DFT-PBEsol gives the point defect Al_{Si} (5-fold site) in SrNiSi3 (I4mm) (substituted fraction x = 1/27) a density of states within about 0.4 eV of the Fermi level of 0.322 states/eV per atom.
DFT (r2SCAN) gives the neutral point defect Ga_{Au} (site 2 of 3) in Sr2Au4Zn3Ga (P-4m2) (supercell of 30 atoms) a density of states within about 0.4 eV of the Fermi level of 0.390 states/eV per atom.
hybrid DFT (HSE06) predicts that the neutral point defect Rh_{V} (next to 8 V) in V8Rh (I4/mmm) (supercell of 27 atoms) has a density of states within about 0.4 eV of the Fermi level of 0.702 states/eV per atom.
DFT (r2SCAN) gives Cl substituting for O (next to 2 Cu and 1 V) in MgCu2V2O8 (C2/m) (1 in 16) (remark: not the ground state) a density of states within about 0.4 eV of the Fermi level of 0.124 states/eV per atom, a spin polarisation near the Fermi level of -88.05 %, a net spin moment of the cell of 3 μB and a largest spin moment on one atom of 0.629 μB.
DFT-PBEsol predicts that a neutral Nb-on-In antisite in NbIn (I4/mmm) (24-atom cell) has a density of states within about 0.4 eV of the Fermi level of 0.703 states/eV per atom.
DFT (r2SCAN) predicts that the point defect Al_{Co} in CoPd3Si4 (Pm) (substituted fraction x = 1/4) has a density of states within about 0.4 eV of the Fermi level of 0.283 states/eV per atom.
DFT (r2SCAN) gives Ag2Ga3Sn3 (C222) a density of states within about 0.4 eV of the Fermi level of 0.368 states/eV per atom.
DFT (LDA) predicts that the point defect Sn_{Sb} (site 2 of 3) in La2AuSb4 (P-4m2) (x_Sn = 25%) has a density of states within about 0.4 eV of the Fermi level of 0.566 states/eV per atom.